Simulation summary

Crystal  Space group  experiment  Method  Calculated bandgap energy [eV]
FeAlB  Cmcm  -  r2SCAN meta-GGA  0.0
low-temperature phase MnBi  P6₃/mmc  band gap 0 eV (low-temperature phase, NiAs type, metallic, no gap)  r2SCAN meta-GGA  0.0
Sc₃Hg₄N₂  P3̄m1  -  r²SCAN+rVV10  0.0
MnNi2In2  P-3m1  -  r2SCAN meta-GGA  0.0
LaTa3W2MoS12  P-1  -  HSE06 hybrid DFT  1.2
BeGaPSe  R3m  -  HSE06 hybrid DFT  2.3
ordered Mg₀.₇₅Zn₀.₂₅Sc₂Se₄  P4̄m2  -  an optimally tuned hybrid with spin-orbit coupling  2.1
Ba2ZnHfO5  Imma  -  r2SCAN meta-GGA  2.6
ordered Cd₀.₉₃₇₅Zn₀.₀₆₂₅SeS  R3  -  G0W0 with spin-orbit coupling  2.0
YWN₃  Ia3̄  -  r2SCAN meta-GGA  1.6
Pt4CdGa4Si3  R3m  -  r2SCAN meta-GGA  0.0
Li2FeAlO4  C2221  -  r²SCANh  4.2
Mg₂ZnTeS₂  Cmc2₁  -  r2SCAN meta-GGA  3.1
AuVO₄  P4/n  -  r2SCAN meta-GGA  2.3
KBi(BO₃)₂  R3̄  -  HSE06+D3  3.5
Ba₃Ru₂O₇  I4/mmm  -  r2SCAN meta-GGA  0.0
Sr2CrWO6  I4/mmm  -  r²SCAN+U  0.8
Ni₂O₃  R3̄c  -  HSE06 hybrid DFT  0.0
Na₃Y₄CuSe₂S₆  Cm  -  r2SCAN meta-GGA  1.7
tau-boride Ta₂Ni₂₁B₆  -  -  r2SCAN meta-GGA  0.0
Rb₂CuTaTe₂Se₂  Fdd2  -  r²SCAN+rVV10  1.5
Hf₃C₂P₂  P3̄m1  -  r2SCAN meta-GGA  0.0
Pb₂SnO₄  P4₂/mbc  -  r²SCANh  3.4
Ca₅La₆PdGa₁₈O₆S₃₆  P1  -  HSE06 hybrid DFT  2.6